Computed values

Compound; Space group; Case; Method; Remark; Result
bixbyite diindium trioxide; Ia-3, no. 206; indium-site calcium (site 1 of 2), 1 in 16; SevenNet-l3i5 (machine-learned potential); -; energy of substitution -2.11 eV
HfZr7O4; Cm; -; MACE-MPA-0 (machine-learned potential); -; formation enthalpy -1.86 eV/atom
hexagonal Sc3C2Sb; P63/mmc, no. 194; neutral antimony vacancy, 36-atom cell; r²SCAN; doubtful: the average over energy may be far from the value at the Fermi level itself, and can even change the other way; D(E) averaged from about 0.4 eV below to about 0.4 eV above EF 0.511 states/eV per atom
(100) tetragonal Al2CuAgS4 surface; I-42m, no. 121; 5.3 Å film; GGA-PBEsol; -; E_surf 1.16 J/m²
orthorhombic Al5Ag4Ca2; Fmmm, no. 69; neutral calcium vacancy, 33-atom cell, from the pure elements; r²SCAN; -; formation energy 2.85 eV
(100) tetragonal Ag2SrSbAs surface; P4/nmm, no. 129; 9.2 Å film; r2SCAN+SOC; doubtful: it includes the strain energy of another functional's geometry; E_surf 0.62 J/m²
rhombohedral In14Ni3Pd3; R3m, no. 160; nickel-site platinum, 1 in 6; GGA-PBEsol; -; D(E) averaged from about 0.4 eV below to about 0.4 eV above EF 0.258 states/eV per atom
(010) orthorhombic Zn2BaSb2 surface; Pnma, no. 62; 9.0 Å film; r²SCAN; -; ionisation energy 3.87 eV